HSE06 predicts that Mg3HfTiMnN6 in C2 has a hole mass (harmonic mean over directions) of 0.524 m_e and a largest spin moment on one atom of 3.157 μB. PBEsol predicts that SnGe$_3$RuP$_4$ in No. 1 has a hole mass (harmonic mean over directions) of 1.162 m_e and an energy of mixing from Ge4RuP4 and Sn4RuP4 in the P1 structure of 29.70 meV/atom. r2SCAN predicts that GeAs$_2$Te$_4$ in No. 166 (remark: doubtful: the gap is so narrow that the bands may be inverted) has a hole mass (harmonic mean over directions) of 0.158 m_e. PBEsol predicts that AgSbS2 in Pnma has a hole mass (harmonic mean over directions) of 1.677 m_e, a shear modulus (Hill average) of 15.08 GPa, a Young's modulus (Hill average) of 40.53 GPa, a Poisson's ratio (Hill average) of 0.344 and a longitudinal speed of sound in a polycrystal of 3.429 km/s. vdW-DF2 gives InK$_4$BrCl$_4$ in No. 8 a hole mass (harmonic mean over directions) of 1.034 m_e. PBEsol gives InAlS2 in Ima2 a hole mass (harmonic mean over directions) of 0.499 m_e, a shear modulus (Hill average) of 22.05 GPa, a Young's modulus (Hill average) of 54.78 GPa, a Poisson's ratio (Hill average) of 0.242 and a longitudinal speed of sound in a polycrystal of 4.178 km/s. r2SCAN+D3(BJ) gives a 2D slab of Bi$_2$SrO$_4$ in No. 166 (1L nanosheet) a hole mass (harmonic mean over directions) of 1.197 m_e. r2SCAN-L predicts that Na$_2$KCs$_3$As$_2$ in No. 12 (remark: doubtful: the gap is so narrow that the bands may be inverted) has a hole mass (harmonic mean over directions) of 1.470 m_e. rVV10 gives VNb$_3$O$_{10}$ in No. 6 a hole mass (harmonic mean over directions) of 2.181 m_e and a highest zone-centre vibration of the computed cell of 941.0 cm⁻¹. r2SCAN predicts that NiLaO$_6$I in No. 149 (remark: doubtful) has a hole mass (harmonic mean over directions) of 3.954 m_e. r2SCAN gives Bi$_2$CuK$_3$Cs$_2$ in No. 160 a hole mass (harmonic mean over directions) of 0.829 m_e and an energy of mixing from Cs5CuBi2 and K5CuBi2 in the R-3m structure of -11.73 meV/atom. SCAN gives Ca$_2$TeCl$_2$ in No. 164 (remark: doubtful) a hole mass (harmonic mean over directions) of 0.644 m_e. HISS+SOC gives Bi$_3$Ga$_2$AlCs$_3$H$_3$ in No. 146 (remark: doubtful: the gap is so narrow that the bands may be inverted) a hole mass (harmonic mean over directions) of 0.039 m_e. optB88-vdW predicts that VAgLiKO$_4$ in No. 82 (remark: doubtful) has a hole mass (harmonic mean over directions) of 4.891 m_e. r2SCAN predicts that GaAlAgLiS$_4$ in No. 82 has a hole mass (harmonic mean over directions) of 1.542 m_e, a shear modulus (Hill average) of 23.12 GPa, a Young's modulus (Hill average) of 61.17 GPa, an elastic constant C11 of 78.57 GPa, an elastic constant C12 of 42.80 GPa and an elastic constant C13 of 49.98 GPa. LDA gives a 2D slab of bismuth tellurochloride in No. 186 (3 layers thick) a hole mass (harmonic mean over directions) of 1.328 m_e. mBJ predicts that NbTaAl$_2$O$_8$ in No. 3 (remark: doubtful) has a hole mass (harmonic mean over directions) of 2.005 m_e. PBEsol predicts that cesium lithium molybdate in No. 173 (remark: doubtful) has a hole mass (harmonic mean over directions) of 6.289 m_e. HISS predicts that CdZn4S2Te3 in Cm (remark: doubtful) has a hole mass (harmonic mean over directions) of 0.295 m_e. PBEsol gives Ga3AlP2As2 in Pm a hole mass (harmonic mean over directions) of 0.197 m_e. rVV10 predicts that a 2D slab of Ge$_2$PtS$_2$Te$_2$ in No. 12 (2 layers thick) has a hole mass (harmonic mean over directions) of 0.538 m_e. TASK gives Li$_4$Si$_2$Se$_3$S$_3$ in No. 1 a hole mass (harmonic mean over directions) of 0.997 m_e. PBEsol gives ZnMgCd$_2$STe$_3$ in No. 8 a hole mass (harmonic mean over directions) of 0.244 m_e and an energy of mixing from Cd2Zn2STe3 and Cd2Mg2STe3 in the P3m1 structure of 2.280 meV/atom. GFN1-xTB (tight binding) gives Zr$_4$SeS$_7$ in No. 160 a hole mass (harmonic mean over directions) of 1.226 m_e, a shear modulus (Hill average) of 13.63 GPa, a Young's modulus (Hill average) of 34.85 GPa, a highest zone-centre vibration of the computed cell of 304.5 cm⁻¹, an energy of mixing from ZrS2 and ZrSe2 in the Fd-3m structure of -14.07 meV/atom and a Poisson's ratio (Hill average) of 0.278.